{"formula": "PrAg2Ge2", "sg": "I4/mmm", "case": "neutral Ag vacancy, Ag-rich", "xc": "r²SCAN", "unrelaxed formation energy [eV]": 0.77, "change of net moment without 4f moments [μB]": 0.0}
{"formula": "FeCo3Al4", "sg": "P4/mmm, #123", "case": "V_Co^{0} defect, 1b site (0, 0, 0.5), under Co-rich conditions", "xc": "r²SCAN", "unrelaxed formation energy [eV]": 1.59, "change of net moment [μB]": 1.4}
{"formula": "Nb3AlC2", "sg": "P63/mmc", "case": "neutral Al vacancy, Al-rich", "xc": "r²SCAN", "unrelaxed formation energy [eV]": 3.26, "change of net moment [μB]": 0.0}
{"formula": "WRu7", "sg": "P-6m2, #187", "case": "V_Ru^{0} defect, 3j site at (0.5, 0.5, 0), Ru-rich conditions", "xc": "r²SCAN", "unrelaxed formation energy [eV]": 2.94, "change of net moment [μB]": 0.0}
{"formula": "Ni3S4", "sg": "Fd-3m, #227", "case": "V_Ni^{0} defect, under Ni-rich growth conditions, 8a site at x = 0.12, y = 0.12, z = 0.12", "xc": "r²SCAN", "unrelaxed formation energy [eV]": 1.62, "change of net moment [μB]": -0.2}
{"formula": "Ba2NdCu3O6", "sg": "P4/mmm, #123", "case": "V_Cu^{0} defect, Wyckoff position 2h (0.5, 0.5, 0.14), in the Cu-rich limit", "xc": "r²SCAN", "unrelaxed formation energy [eV]": 2.74, "change of net moment without 4f moments [μB]": 0.6}
{"formula": "Sr2Ti2Sb2OF2", "sg": "I4/mmm, #139", "case": "V_Ti^{0} defect, Ti-rich", "xc": "r²SCAN", "unrelaxed formation energy [eV]": 3.13, "change of net moment [μB]": 0.4}
{"formula": "Nb7B4C4", "sg": "Immm", "case": "neutral C vacancy, site 4j at 0.5 0 0.28, C-rich", "xc": "r²SCAN", "unrelaxed formation energy [eV]": 1.55, "change of net moment [μB]": 0.0}